Computed values

Mg2CdZn3O6 (Cm) by MACE-MPA-0+D3(BJ) (machine-learned potential) → bulk modulus 122 GPa
ordered Ge0.2Si0.8C (P3m1) by DFT-PBEsol → electron effective mass 0.37 electron masses
Ba3HfTi2O9 (Pmm2), (001)-plane biaxial strain: +1.6% by PBE0 → calculated band gap 4.28 eV
K6SbBi (P-6m2) by PET-MAD-S 1.6 (machine-learned potential) → lowest optical phonon at the zone centre (negative if imaginary) 35.76 cm⁻¹